* pristine InP(110), Cl atom (bonded to In of the surface) of the adsorbed product of the step TiCl4 → TiCl3* + Cl*, adsorbed at a surface density of 0.68 × 10¹⁴ per cm²: r2SCAN+rVV10 (remark: the product may have lower forms) bond length Cl-In (to the surface) 2.38 Å, height above the adsorbate-free surface's top heavy atom 1.6 Å